When Ta3NbC4 [R-3m] (+3% biaxial strain in the (0001) plane, other dimensions held) is calculated with LDA, the mean distance to the nearest neighbour is 2.252 Å, the shortest distance from Ta to its first shell of neighbours is 2.244 Å and the longest distance from Ta to its first shell of neighbours is 2.260 Å. We ran PBEsol on MgCuO2 [P21/m] and found that its formation energy is -1.64 eV per atom. We ran PET-OMat-S (machine-learned potential) on L12 Fe3Al [Pm-3m] (remark: without LO-TO splitting) and found that its highest zone-center phonon frequency is 348 cm⁻¹. When Fe₃MnPd₂Pt₂ [Pmmm] is calculated with LAK, the density of states within about 0.2 eV of the Fermi level is 0.640 states/eV per atom, the spin polarisation near the Fermi level is -52.34 % and the largest spin moment on one atom is 3.777 μB.